Simulation summary

1. Nb3WO8 in Cmmm, -0.75% (100) biaxial strain: CHGNet 0.3.0 (machine-learned potential) (remark: doubtful: it relaxed to a cell whose proportions differ from the given one's by over 8%) average volume per atom 12.4 A^3/atom
2. YLuTa2O8 in P2: r2SCAN average volume per atom 12.1 A^3/atom
3. NbW3S7Se in P3m1, +1% uniaxial deformation along [1-100]: PBE+D3(BJ) average Poisson strain -0.166 %
4. LiAlCo4Se8 in F-43m: PET-OMat-S (machine-learned potential) formation energy per atom -0.47 eV atom⁻¹